Q: What does PET-OMat-S (machine-learned potential) give for Mo₆As₅P (space group P-62m, no. 189)?
A: The shear modulus (Hill average) is 113.8 GPa, the Young's modulus (Hill average) is 283.4 GPa, the highest zone-centre vibration of the computed cell is 356.9 cm⁻¹, the energy of mixing from MoP and MoAs in the P-6m2 structure is 4.658 meV/atom, the Poisson's ratio (Hill average) is 0.245 and the longitudinal speed of sound in a polycrystal is 6.297 km/s.

Q: What does PET-MAD-S 1.6 (machine-learned potential) give for In6As5Sb (space group P3m1)?
A: The shear modulus (Hill average) is 25.17 GPa, the Young's modulus (Hill average) is 65.36 GPa, the elastic constant C11 is 89.32 GPa, the elastic constant C12 is 39.42 GPa, the elastic constant C13 is 30.83 GPa and the elastic constant C33 is 105.6 GPa.

Task: estimate the r2SCAN result for scandium(III) selenide (space group C2/c, no. 15).
Answer: shear modulus (Hill average) 37.30 GPa, Young's modulus (Hill average) 91.23 GPa, Poisson's ratio (Hill average) 0.223, longitudinal speed of sound in a polycrystal 4.836 km/s and transverse speed of sound in a polycrystal 2.888 km/s

Task: estimate the PBEsol result for ZnHfN2 (space group I-42d).
Answer: shear modulus (Hill average) 47.17 GPa, Young's modulus (Hill average) 128.4 GPa, energy relative to the P3m1 structure 121.8 meV/atom, Poisson's ratio (Hill average) 0.361 and longitudinal speed of sound in a polycrystal 5.059 km/s

Q: What does MACE-MPA-0 (machine-learned potential) give for Sc₃Pd₂Ag (space group P4/mmm, no. 123)?
A: The shear modulus (Hill average) is 30.37 GPa, the Young's modulus (Hill average) is 81.44 GPa, the elastic constant C11 is 114.9 GPa, the elastic constant C12 is 70.99 GPa, the elastic constant C13 is 70.01 GPa and the elastic constant C33 is 115.2 GPa.

Task: estimate the PBEsol result for Mn₂GeSe₄ (space group I-42m, no. 121).
Answer: shear modulus (Hill average) 13.85 GPa, Young's modulus (Hill average) 35.73 GPa, largest spin moment on one atom 3.877 μB, Poisson's ratio (Hill average) 0.290 and longitudinal speed of sound in a polycrystal 3.074 km/s

Q: What does PET-OMAD-S (machine-learned potential) give for Ca₂BN₂Cl (space group R-3m, no. 166)?
A: The shear modulus (Hill average) is 18.90 GPa, the Young's modulus (Hill average) is 51.26 GPa, the elastic constant C11 is 103.6 GPa, the elastic constant C12 is 41.43 GPa, the elastic constant C13 is 35.10 GPa and the elastic constant C33 is 102.9 GPa.

Q: What does MACE-MPA-0 (machine-learned potential) give for MgHgSn₂As₃P (space group P1, no. 1)?
A: The shear modulus (Hill average) is 14.57 GPa, the Young's modulus (Hill average) is 39.86 GPa, the highest zone-centre vibration of the computed cell is 332.8 cm⁻¹, the energy of mixing from MgHgSn2As4 and MgHgSn2P4 in the I-4 structure is 1.154 meV/atom, the Poisson's ratio (Hill average) is 0.368 and the longitudinal speed of sound in a polycrystal is 3.621 km/s.